Calculated properties

With optB88-vdW, we obtain for the point defect Sb(Zn) in O₆Sr₂TeZn in C2/m (1 of 4 replaced) (remark: doubtful: it includes the strain energy of another functional's geometry) a substitution energy of 1.64 eV.